Q: What does SevenNet-0 (machine-learned potential) give for monoclinic Cu7Al (#10)?
A: The formation enthalpy is -0.07 eV/atom.

Q: What does WC give for MnCoAl2 (P4/mmm)?
A: The formation enthalpy is -0.39 eV/atom.

Task: estimate the r²SCAN+D4 result for orthorhombic CdAu2SiSe4 (#31) (remark: doubtful: it includes the strain energy of another functional's geometry).
Answer: formation enthalpy -0.32 eV/atom

Q: What does DFT-PBEsol give for rhombohedral AlCo3Ag3 (#160) (in the ferromagnetic phase)?
A: The formation enthalpy is 0.21 eV/atom.

Q: What does TPSS give for TaSiC2 (Pmm2)?
A: The formation enthalpy is 0.42 eV/atom.

Task: estimate the r²SCAN+D3(BJ) result for triclinic C32H34N2O2Te2 (#2).
Answer: formation enthalpy -0.12 eV/atom

Q: What does RPA@r²SCAN give for triclinic Ca2Se3 (#2) (remark: doubtful: it includes the strain energy of another functional's geometry)?
A: The formation enthalpy is -1.65 eV/atom.

Task: estimate the DFT (r2SCAN) result for tetragonal Al4C2SSe (#82).
Answer: formation enthalpy -0.68 eV/atom

Q: What does TM give for hexagonal Al2GaLa2Sb (#187)?
A: The formation enthalpy is -0.66 eV/atom.

Q: What does PET-OMAD-S (machine-learned potential) give for La2AsBi (Imma)?
A: The formation enthalpy is -1.09 eV/atom.

Q: What does DFT (r2SCAN) give for tetragonal Zn4CdSe5 (#139)?
A: The formation enthalpy is -0.53 eV/atom.

Task: estimate the MACE-MPA-0 (machine-learned potential) result for tetragonal Hf2GeSiO8 (#82).
Answer: formation enthalpy -3.03 eV/atom

Task: estimate the rev-vdW-DF2 result for trigonal HgGeSe (#156).
Answer: formation enthalpy -0.12 eV/atom

Task: estimate the DFT (r2SCAN) result for tetragonal Ru8Mo (#139) (remark: doubtful: it includes the strain energy of another functional's geometry).
Answer: formation enthalpy 0.11 eV/atom

Task: estimate the revTPSS result for cubic AgIr (#221) (remark: doubtful: it includes the strain energy of another functional's geometry).
Answer: formation enthalpy 0.80 eV/atom

Task: estimate the LAK result for monoclinic Sc4PbBaO8 (#6) (remark: doubtful: it includes the strain energy of another functional's geometry).
Answer: formation enthalpy -3.23 eV/atom

Task: estimate the PET-OMAD-S (machine-learned potential) result for MgCd4Se5 (I-4).
Answer: formation enthalpy -0.69 eV/atom

Task: estimate the revTPSS result for monoclinic Hf4Cd3MgN8 (#5) (remark: doubtful: it includes the strain energy of another functional's geometry).
Answer: formation enthalpy -0.85 eV/atom

Q: What does PET-OMat-S (machine-learned potential) give for orthorhombic Co7Fe (#65)?
A: The formation enthalpy is 0.01 eV/atom.

Task: estimate the DFT-PBEsol result for rhombohedral Hf2TiS3Se3 (#146) (remark: doubtful: it includes the strain energy of another functional's geometry).
Answer: formation enthalpy -1.46 eV/atom

Q: What does SevenNet-l3i5 (machine-learned potential) give for triclinic InSbS4 (#2)?
A: The formation enthalpy is -0.25 eV/atom.

Q: What does hybrid DFT (HSE06) give for NiCrF5 (C2/c)?
A: The formation enthalpy is -2.74 eV/atom.

Q: What does mBEEF give for orthorhombic Pd3Pt2CoMn2 (#38) (remark: doubtful: it includes the strain energy of another functional's geometry)?
A: The formation enthalpy is -0.43 eV/atom.

Task: estimate the DFT (r2SCAN) result for tetragonal CaBeTe2 (#122).
Answer: formation enthalpy -1.00 eV/atom